Computed values

With r²SCAN+U+rVV10 shifted to the HSE06 gap, we obtain for MgVCl4 (P2/m) a refractive index at long wavelengths of 1.78, an electronic permittivity of 3.16, a refractive index at 589 nm of 1.80, a birefringence at long wavelengths of 0.049, a birefringence at 589 nm of 0.054 and a Abbe number of 47.

With r2SCAN meta-GGA, we obtain for Hf10Si7 (P-31m) an interband ε2 (3 eV) of 14 and an interband ε2 (5 eV) of 11.

With r²SCAN+U, we obtain for triclinic Sc2V3O8 (#2) a largest spin moment within a sphere of 1.47 μB.

With r2SCAN meta-GGA, we obtain for orthorhombic CrPdAs (#62) a volume of 16 Å³/atom.